Computed values

compound & space group & system & functional & remark & surface energy [J/m²] & measured \\
\hline
orthorhombic TiHf2N (010) & Immm & thickness t = 10.2 Å & r²SCAN & - & 2.01 & - \\
tetragonal Ag8Y (101) & I4/mmm & thickness t = 7.6 Å & PBEsol & - & 1.08 & - \\
hexagonal rubidium nickel tribromide (11-20) & P6_3/mmc & thickness t = 14.5 Å & PET-OMat-S (machine-learned potential) & not the ground state & 0.11 & - \\
rhombohedral Mo2W3Ta2 (10-11) & R-3m & thickness t = 11.4 Å & r²SCAN & - & 3.53 & - \\
rhombohedral Cu2NiMg4 (0001) & R-3m & thickness t = 21.0 Å & LDA & doubtful: it includes the strain energy of another functional's geometry & 0.92 & - \\
orthorhombic ordered InAs0.2Sb0.8 (010) & Imm2 & thickness t = 11.4 Å & r²SCAN & - & 0.47 & - \\
orthorhombic AlLaGe2 (001) & Cmcm & thickness t = 9.4 Å & HSE06 & doubtful: it includes the strain energy of another functional's geometry & 0.46 & - \\
hexagonal Au5Ba (10-10) & P6/mmm & thickness t = 8.0 Å & r²SCAN+rVV10 & doubtful: it includes the strain energy of another functional's geometry & 1.26 & - \\
tetragonal CoNbTi2 (110) & P4/mmm & thickness t = 4.2 Å & r²SCAN & - & 2.01 & - \\
tetragonal Zr2O (001) & P4_2/mnm & thickness t = 8.1 Å & LDA & doubtful: it includes the strain energy of another functional's geometry & 2.08 & - \\
tetragonal ordered ZnS0.8Se0.2 (100) & I-4m2 & thickness t = 7.7 Å & PBEsol+D3(BJ) & doubtful: it includes the strain energy of another functional's geometry & 0.82 & - \\
bct tin (001) & I4/mmm & thickness t = 6.7 Å & WC & doubtful: it includes the strain energy of another functional's geometry & 0.42 & Sn (phase not stated): mean surface energy = 0.685 J/m² (at high temperature, zero creep) \\
In3Al2AsSb4 & C2 & (100) surface, 14.9 Å film & PET-OMAD-S+D3(BJ) (machine-learned potential) & - & 0.88 & - \\
tetragonal ordered AlP0.2Sb0.8 (100) & I-4 & thickness t = 14.2 Å & r²SCAN & doubtful: it includes the strain energy of another functional's geometry & 1.15 & - \\
tetragonal ordered Ba1.5Ca0.5Mg (110) & P4/mmm & thickness t = 9.0 Å & PBEsol & - & 0.45 & - \\
Ti2Ge & I4/mmm & (001) surface, 21.4 Å film & HISS & doubtful: it includes the strain energy of another functional's geometry & 1.69 & - \\
Pb5SSe4 & I4/m & (100) surface, 9.6 Å film & PET-OMat-S (machine-learned potential) & - & 0.23 & - \\
monoclinic Nb2Zr3N5 (110) & C2/m & thickness t = 12.0 Å & PBEsol & - & 2.55 & - \\
RhNiCu2 & R-3m & (11-20) surface, 6.4 Å film & HSE06 & doubtful: it includes the strain energy of another functional's geometry & 1.73 & - \\
cubic InCoRhSc (110) & F-43m & thickness t = 8.8 Å & r²SCAN+rVV10 & - & 1.98 & - \\
InSn2 & I4/mmm & (001) surface, 22.1 Å film & HSE06 & doubtful: it includes the strain energy of another functional's geometry & 0.40 & - \\
orthorhombic ZnCdMgSe3 (010) & Imm2 & thickness t = 4.2 Å & r²SCAN & - & 0.36 & - \\
cubic TiNaCs2Cl6 (110) & Fm-3m & thickness t = 14.6 Å & PET-OMat-S (machine-learned potential) & - & 0.17 & - \\
tetragonal CuNi2Ru2 (110) & I4/mmm & thickness t = 3.7 Å & BEEF-vdW & doubtful: it includes the strain energy of another functional's geometry & 2.37 & - \\
monoclinic Al9TaTi2 (100) & C2/m & thickness t = 13.7 Å & PET-MAD-S 1.6 (machine-learned potential) & - & 1.65 & - \\
hexagonal SnIn (11-20) & P-6m2 & thickness t = 19.4 Å & rVV10 & doubtful: it includes the strain energy of another functional's geometry & 0.57 & - \\
Zr4PtCu & I422 & (100) surface, 13.3 Å film & EAM (force field) & - & 1.77 & - \\
CuBiO3 & P21/c & (001) surface, 8.4 Å film & PBEsol+U & doubtful: it includes the strain energy of another functional's geometry & 0.49 & - \\
Ta2Mo & C2/m & (100) surface, 8.0 Å film & r²SCAN+SOC & doubtful: it includes the strain energy of another functional's geometry & 3.17 & - \\
rhombohedral InAg4 (10-11) & R-3m & thickness t = 7.7 Å & HSE06 & doubtful: it includes the strain energy of another functional's geometry & 0.63 & - \\
Ge4C & R-3m & (11-20) surface, 3.7 Å film & HSE06 & doubtful: it includes the strain energy of another functional's geometry & 0.63 & - \\
tetragonal NbTi2CN2 (110) & I4mm & thickness t = 10.7 Å & r²SCAN & - & 1.54 & - \\